Crystal & System & Functional & Result \\
\hline
first transition state in the aqueous cleavage of the In-N bond of InCl2(H2O)-NHIn(OH)2(H2O) (a cluster model of InN) by H2O2 (keeping its O-O bond) & 3 further explicit waters, etchant at 1 mol/L, a path on which the metal first binds the new group; at this point: In-O forms and H transfer & ωB97M-V/SMD//B3LYP-D4 & Wiberg bond index of the In–N bond to the leaving group 0.46; IAO atomic charge at the In centre 1.28 e; IAO charge on the leaving N -1.00 e; Wiberg bond index (WBI) for the incipient In–O bond 0.22 \\
intermediate in the aqueous cleavage of the In-N bond of In(OH)F(H2O)-NHIn(OH)2(H2O) (a cluster model of InN) by H2O2 (keeping its O-O bond) & 3 further explicit waters, etchant at 1 mol/L, a path on which the metal first binds the new group; at this point: with the bond whole and a new group other than water on the metal & ωB97M-V/SMD//B3LYP-D4 & Wiberg bond index of the In–N bond to the leaving group 0.41; IAO atomic charge at the In centre 1.56 e; IAO charge on the leaving N -1.01 e \\